CoPt2Cu3 (space group #47); OFR2; volume 13 Å³ per atom